DFT results

Task: estimate the HSE06 result for BaGeN$_{2}$ in #64.
Answer: calculated minimum vertical gap between the valence and conduction bands 3.41 eV and calculated band gap including spin-orbit coupling 3.41 eV

Measurements on BaCdGeS4 (Fdd2) find a band gap of 2.58 eV (orthorhombic).
Q: What does r²SCAN+rVV10 give for BaCdGeS$_{4}$ in #43?
A: The calculated minimum vertical gap between the valence and conduction bands is 3.04 eV.